rev-vdW-DF2 predicts that the decomposition of *AlH(CH$_{3}$)$_{2}$ to *AlH(CH$_{3}$) and *CH$_{3}$ over Al-terminated θ-CuAl$_{2}$(001) already covered by 6.8 I adatoms per nm² (1.46 nm² cell) (remark: the surface itself rearranges) has an Al-C bond length in the transition state (breaking bond) of 2.79 Å, a magnitude of the imaginary vibrational wavenumber at the saddle point, slab kept rigid of 81 cm⁻¹ and a change in forward activation energy on including zero-point energy of -0.01 eV.
rev-vdW-DF2 predicts that the reaction Al(C2H5)(Cp)* → Al(Cp)* + C2H5* on Al/Ru-terminated RuAl(110) has an Al-C bond length in the transition state (breaking bond) of 2.50 Å, a magnitude of the imaginary vibrational wavenumber at the saddle point, slab kept rigid of 115 cm⁻¹, a net Bader charge on the adsorbate in the activated complex of 0.15 e and a change in forward activation energy on including zero-point energy of -0.03 eV.
rev-vdW-DF2 predicts that the reaction Al(CH3)3* → Al(CH3)2* + CH3* on Rh(111) precovered with 1.3 hfac per nm² (1.57 nm² cell, hfac: hexafluoroacetylacetonate) has an Al-C bond length in the transition state (breaking bond) of 2.96 Å, a magnitude of the imaginary vibrational wavenumber at the saddle point, slab kept rigid of 87 cm⁻¹, a net Bader charge on the adsorbate in the activated complex of 0.95 e and a change in forward activation energy on including zero-point energy of 0.00 eV.